DFT results

| formula | case | functional | result |
|---|---|---|---|
| intermediate, acid hydrolysis of Ge-O in Ge(OH)3-OGe(OH)3 by H3O⁺ (aq), GeO2 cluster model | no further explicit waters, etchant at 1 mol/L, associative path; at this point: adduct | ωB97M-V/SMD//B3LYP-D4 | Ge–O(leaving group) Wiberg bond index 0.40; partial charge on the central Ge from IAO population analysis 1.78 e; intrinsic atomic orbital (IAO) charge of the departing oxygen -0.77 e |
| first transition state in the aqueous cleavage of the Ge-O bond of Ge(GeH3)3-OGeH3 (a cluster model of germanium's native oxide) by HF with H3O⁺ | 3 further explicit waters, etchant at 1 mol/L, its parts already together, associative path; at this point: Ge-F forms and H transfer | ωB97M-V/SMD//B3LYP-D4 | Ge–O(leaving group) Wiberg bond index 0.40; partial charge on the central Ge from IAO population analysis 0.40 e; intrinsic atomic orbital (IAO) charge of the departing oxygen -0.79 e; Wiberg bond index of the forming Ge–F bond 0.22 |
| fifth transition state in the aqueous cleavage of the Ge-O bond of Ge(OH)F2-OSiH3 (a cluster model of SiGe's oxide) by H2O2 (keeping its O-O bond) | 3 further explicit waters, etchant at 1 mol/L, associative path; at this point: Ge-O breaks | ωB97M-V/SMD//B3LYP-D4 | Ge–O(leaving group) Wiberg bond index 0.09; partial charge on the central Ge from IAO population analysis 1.79 e; intrinsic atomic orbital (IAO) charge of the departing oxygen -0.88 e |
| intermediate 2 of the Ge(OGeH3)2(OH)-OGeH3 + HF2⁻ reaction in water (Ge–O scission, cluster model of GeO2) | 3 further explicit waters, etchant at 1 mol/L, associative path; at this point: adduct | ωB97M-V/SMD//B3LYP-D4 | Ge–O(leaving group) Wiberg bond index 0.43; partial charge on the central Ge from IAO population analysis 1.73 e; intrinsic atomic orbital (IAO) charge of the departing oxygen -0.79 e; WBI of the newly formed Ge–F bond 0.47 |
| second intermediate in the aqueous cleavage of the Ge-O bond of GeF3-OSi(OH)3 (a cluster model of a silicate of Ge) by HF | 3 further explicit waters, etchant at 1 mol/L, associative path; at this point: adduct | ωB97M-V/SMD//B3LYP-D4 | Ge–O(leaving group) Wiberg bond index 0.60; partial charge on the central Ge from IAO population analysis 1.86 e; intrinsic atomic orbital (IAO) charge of the departing oxygen -1.00 e |
| fourth intermediate in the aqueous cleavage of the Ge-O bond of Ge(OH)F2-OSiH3 (a cluster model of SiGe's oxide) by OH⁻ | 3 further explicit waters, etchant at 1 mol/L, associative path; at this point: adduct | ωB97M-V/SMD//B3LYP-D4 | Ge–O(leaving group) Wiberg bond index 0.28; partial charge on the central Ge from IAO population analysis 1.75 e; intrinsic atomic orbital (IAO) charge of the departing oxygen -0.84 e |
| the fifth transition state in the aqueous cleavage of the Ge-O bond of Ge(OH)F2-OGe(OH)3 (a cluster model of GeO2) by HF2⁻ | 3 further explicit waters, etchant at 1 mol/L, associative path; at this point: H transfer | ωB97M-V/SMD//B3LYP-D4 | Ge–O(leaving group) Wiberg bond index 0.46; partial charge on the central Ge from IAO population analysis 1.82 e; intrinsic atomic orbital (IAO) charge of the departing oxygen -0.86 e |
| the third transition state in the aqueous cleavage of the Ge-O bond of Ge(OH)3-OGe(OH)3 (a cluster model of GeO2) by acid hydrolysis with H3O⁺ | 2 further explicit waters, etchant at 1 mol/L, associative path; at this point: Ge-O breaks and H transfer | ωB97M-V/SMD//B3LYP-D4 | Ge–O(leaving group) Wiberg bond index 0.25; partial charge on the central Ge from IAO population analysis 1.76 e; intrinsic atomic orbital (IAO) charge of the departing oxygen -0.79 e |
| third transition state in the aqueous cleavage of the Ge-O bond of Ge(GeH3)(OH)2-OGeH3 (a cluster model of germanium's native oxide) by H2O2 (keeping its O-O bond) | 3 further explicit waters, etchant at 1 mol/L, associative path; at this point: Ge-O breaks | ωB97M-V/SMD//B3LYP-D4 | Ge–O(leaving group) Wiberg bond index 0.11; partial charge on the central Ge from IAO population analysis 1.32 e; intrinsic atomic orbital (IAO) charge of the departing oxygen -0.85 e |
| intermediate 2 of the GeH(SiH3)2-OH + HF2⁻ reaction in water (Ge–O scission, cluster model of SiGe) | 3 further explicit waters, etchant at 1 mol/L, associative path; at this point: adduct | ωB97M-V/SMD//B3LYP-D4 | Ge–O(leaving group) Wiberg bond index 0.18; partial charge on the central Ge from IAO population analysis 0.53 e; intrinsic atomic orbital (IAO) charge of the departing oxygen -0.79 e; WBI of the newly formed Ge–F bond 0.48 |